formula, symmetry, system, functional, ground-state Bader charge of Zr [e], Zr Bader charge variation ΔQ with respect to the perfect lattice [e]
monoclinic zirconium dioxide, P2_1/c, "Ge-for-Zr substitution, charge 0, atom: Zr with 7 O at 2.04 to 2.29 Å, 3.8 Å from the defect", DFT (r2SCAN), 2.67, 0.00